{"compound": "Y3Mg3Pd2Zn", "space_group": "P-62m", "method": "r2SCAN", "remark": "metallic, and in good metals electrons carry most of the heat", "B/G ratio": 3.22, "vl [km/s]": 4.33, "S-wave velocity VS [km/s]": 2.03, "mean sound speed [km/s]": 2.28, "characteristic Debye temperature Θ [K]": 243, "minimal lattice thermal conductivity (k_min) [W/(m K)]": 0.60}
{"compound": "TiPt2", "space_group": "Immm", "method": "r2SCAN", "remark": "metallic, and in good metals electrons carry most of the heat", "B/G ratio": 2.88, "vl [km/s]": 4.64, "S-wave velocity VS [km/s]": 2.26, "mean sound speed [km/s]": 2.54, "characteristic Debye temperature Θ [K]": 305, "minimal lattice thermal conductivity (k_min) [W/(m K)]": 0.83}